Computed values

| crystal | case | functional | result |
|---|---|---|---|
| isolated neutral He–Te atom pair | unrestricted formalism, lowest electronic state obtained | scalar-relativistic r2SCAN | ⟨S²⟩ at 0.1 Å 0.00; ⟨S²⟩ at 0.125 Å 0.00; ⟨S²⟩ at 0.15 Å 0.00; ⟨S²⟩ at 0.2 Å 0.00; ⟨S²⟩ at 0.25 Å 0.00; ⟨S²⟩ at 0.3 Å 0.00 |
| isolated neutral He–Pb atom pair | unrestricted formalism, lowest electronic state obtained | scalar-relativistic r2SCAN | ⟨S²⟩ at 2.4 Å 2.00; ⟨S²⟩ at 2.6 Å 2.00 |
| isolated neutral S–Sr atom pair | unrestricted formalism, lowest electronic state obtained | scalar-relativistic r2SCAN | ⟨S²⟩ at 1.1 Å 2.00; ⟨S²⟩ at 1.2 Å 2.00; ⟨S²⟩ at 1.3 Å 0.00; ⟨S²⟩ at 1.4 Å 2.00; ⟨S²⟩ at 1.5 Å 2.00; ⟨S²⟩ at 1.6 Å 0.00 |
| isolated neutral Zr–Nb atom pair | unrestricted formalism, lowest electronic state obtained | scalar-relativistic r2SCAN | ⟨S²⟩ at 0.3 Å 0.75; ⟨S²⟩ at 0.35 Å 1.76; ⟨S²⟩ at 0.4 Å 0.75; ⟨S²⟩ at 0.45 Å 0.75; ⟨S²⟩ at 0.5 Å 0.75; ⟨S²⟩ at 0.6 Å 0.75 |